Simulation summary

| Compound | Symmetry | Case | lab value | Functional | Remark | Result |
|---|---|---|---|---|---|---|
| Ti6Co5Cu intermetallic | Immm | (001) facet, 6.3 Å film | - | MACE-MPA-0 (machine-learned potential) | - | surface energy 1.95 J/m2 |
| Ni2In3 | P-3m1 | - | - | r2SCAN+rVV10 | - | density of states within about 0.2 eV of the Fermi level 0.314 states/eV per atom |
| ScCo4Zn intermetallic | F-43m | - | - | DFT (r2SCAN) | - | lattice constant a 6.761 Å |
| Ti2Mo6Al intermetallic | C2/m | (110) facet, 8.3 Å film | - | DFT-PBEsol | - | surface energy 2.96 J/m2 |
| Ta3V3Rh2 | R32 | neutral Ta vacancy, 32-atom cell, from the pure elements | - | hybrid DFT (HSE06) | doubtful: it includes the strain energy of another functional's geometry | formation energy 4.32 eV |
| strontium platinum tin arsenide SrPt2SnAs | P2_1/m | - | - | PET-OMAD-S (machine-learned potential) | - | volume 21.0 Å³/atom |
| Y3Ni2AuIn3 | P31m | La substituting for Y, 1 in 9 | - | hybrid DFT (HSE06) | - | density of states within about 0.4 eV of the Fermi level 0.458 states/eV per atom |
| PoTi | P6_3/mmc | - | - | DFT (r2SCAN) | - | density of states within about 0.4 eV of the Fermi level 0.948 states/eV per atom |
| Sn5Ge7 | P3 | Mn substituting for Sn (next to 1 Ge and 3 Sn), 1 in 15 | - | HSE12 | - | density of states within about 0.4 eV of the Fermi level 0.124 states/eV per atom; spin polarisation near the Fermi level 5.97 %; net spin moment of the cell 4.14 μB; largest spin moment on one atom 4.321 μB |
| Sr2In3 | Fdd2 | - | - | DFT-PBEsol | - | volume 30.8 Å³/atom |
| VFePt2 intermetallic | P4/mmm | neutral vanadium antisite on the Fe site, 32-atom cell | - | DFT (r2SCAN) | doubtful | density of states within about 0.4 eV of the Fermi level 0.593 states/eV per atom; spin polarisation near the Fermi level -42.69 %; net spin moment of the cell 8.661 μB; largest spin moment on one atom 3.250 μB |
| rock-salt InAs | Fm-3m | neutral In vacancy, 32-atom cell | - | DFT (r2SCAN) | - | mean outward shift of the defect site's first shell of neighbours 0.151 Å; largest shift of a host atom 0.151 Å |
| CsAuTeSe2 | C2/c | - | - | DFT (r2SCAN) | - | volume 35.4 Å³/atom |
| tungsten titanium molybdenum selenide W2TiMoSe8 | Cm | Zr_{W} defect (site 2 of 2), 1 in 4 | - | r2SCAN+D3(BJ) | - | substitution energy -1.30 eV |
| BaPt2In | P63/mmc | - | - | hybrid DFT (HSE06) | doubtful | density of states within about 0.2 eV of the Fermi level 0.351 states/eV per atom |
| PbBAsO5 | P31 | neutral O vacancy (site 3 of 5), 24-atom cell, from the pure elements | - | hybrid DFT (HSE06) | doubtful: it includes the strain energy of another functional's geometry | formation energy 1.57 eV |
| Pt4Sn | C2/c | neutral Sn vacancy, 30-atom cell | - | DFT-PBEsol | - | density of states within about 0.4 eV of the Fermi level 0.669 states/eV per atom |
| ZrNb2C2 | Immm | (100) surface, 6.4 Å film | - | HSEsol | - | density of states within about 0.2 eV of the Fermi level 0.247 states/eV per atom |
| CaBi | P4/mmm | (110) surface, 7.9 Å film | - | BEEF-vdW | - | theoretical band gap 0.00 eV |
| hafnium titanium silicide HfTi2Si2 | P4/mbm | (101) facet, 7.5 Å film | - | DFT (r2SCAN) | - | density of states within about 0.2 eV of the Fermi level 0.850 states/eV per atom |
| Al3As2In2P3 | Imm2 | Zn_{Al} defect (site 2 of 3), 1 in 15 | - | MACE-MPA-0 (machine-learned potential) | - | substitution energy 0.73 eV |
| In4Se3S | Pmm2 | Ge substituting for In (site 4 of 4), 1 in 16 | - | RS-DDH | - | theoretical gap between filled and empty levels 0.000 eV |
| AlB2BiO6 | C2 | S_{O} defect (site 2 of 3), 1 in 24 | - | DD-r2SCANH | - | theoretical widest gap near the Fermi level 6.567 eV; theoretical gap between filled and empty levels 6.567 eV |
| Sc6In2O | Fm-3m | - | - | HISS | - | density of states within about 0.4 eV of the Fermi level 0.857 states/eV per atom |
| Ti4NbAl5 | Cm | neutral Al vacancy (next to 5 Al and 7 Ti), 30-atom cell, from the pure elements | - | r2SCAN+D3(BJ)-ATM | - | formation energy 2.86 eV |
| strontium lead bromide SrPb2Br6 | C2/m | - | - | DD-r2SCANH | - | theoretical band gap 4.27 eV |
| Hg2S3Se3Zn4 | P1 | P_{S} defect (site 2 of 3), 1 in 6 | - | DFT-PBEsol | - | substitution energy 1.64 eV |
| Ba2Bi2O2Te3 | C2/m | (010) facet, 4.3 Å film | - | DFT-PBEsol | - | electron affinity 3.02 eV |
| rock-salt TaC | Fm-3m | (001) surface, 8.9 Å film | TaC (phase not stated): mean surface energy = 1.29 J/m² (1373 K) | DFT (r2SCAN) | - | surface energy 1.67 J/m2 |
| barium calcium nickel silicide BaCaNi2Si2 | P4mm | - | - | DFT (LDA) | - | density of states within about 0.4 eV of the Fermi level 0.714 states/eV per atom |
| CrPt5As | P4/mmm | Al substituting for Pt (12-fold site), 1 in 20 | - | DFT-PBEsol | - | lattice constant a 3.900 Å; lattice constant c 7.136 Å; mean distance from the doped site to its 12 nearest neighbours 2.716 Å; change in volume per atom 0.382 % |
| SrCa4Au2 | P21/m | - | - | MACE-MPA-0 (machine-learned potential) | - | formation energy -0.50 eV/atom |